Computed values

clathrate-I silicon, (100)-oriented surface, half a layer of Si termination above 2 Si, from the bulk band edges by DFT-HSE06 → ionization potential (IP) 5.82 eV [observed: Si (diamond, Fd-3m): ionisation energy = 5.3 eV (single crystal, (100) face, clean 2x1 reconstructed surface)]